First-principles data

r2SCAN gives Zr2CN [P4/mmm] a density of states within about 0.4 eV of the Fermi level of 0.247 states/eV per atom.